First-principles data

A vacancy of Ga in wurtzite GaN (P63mc) (charge -1, spin 1, about Cs symmetry, nucleus: Ga with 4 N at 1.92 to 1.95 Å, 1.93 Å from the atom with the most spin, mean of 2 alike) was studied in DD-PBE0 on HSE06 geometries (remark: the sign means little, as η is near 1), where its e²qQ/h for ⁶⁹Ga equals -10.1 MHz.